Calculated properties

formula & functional & result \\
\hline
cubic C (111)/orthorhombic RuP2 (010) stack & r²SCAN+rVV10 & minimum distance across the interface d_min 1.84 Å \\
cubic Rb2Se (110)/orthorhombic LiC (011) stack, coincidence cell 2 & r²SCAN+rVV10 & work of separation per unit area 0.342 J/m^2; minimum distance across the interface d_min 2.49 Å; dipole potential step across the interface -0.360 eV \\